Calculated properties

With DD-PBE0 on HSE06 geometries, we obtain for Ca on Ga's site next to Fe on Ga's site in wurtzite GaN [P63mc] (charge 0, spin 2, about Cs symmetry, nucleus: Ga with 4 N at 1.92 to 1.96 Å, 3.25 Å from the atom with the most spin, mean of 2 alike) (remark: the isotropic part lacks core polarization) a ⁶⁹Ga isotropic hyperfine coupling of 16.0 MHz and a ⁶⁹Ga anisotropic hyperfine parameter b (A∥ = a + 2b) of 2.33 MHz.